Calculated properties

crystal	symmetry	case	theory	result
Sn2SiGeSe8	-	two-dimensional (2D) nanosheet	PBE	E_vac − E_VBM 5.74 eV
hexagonal Ga2Li3Ag3	P-6m2	keeping the Ag3Cu3Ga2 lattice	PBEsol	D(E) averaged from about 0.2 eV below to about 0.2 eV above EF 0.322 states/eV per atom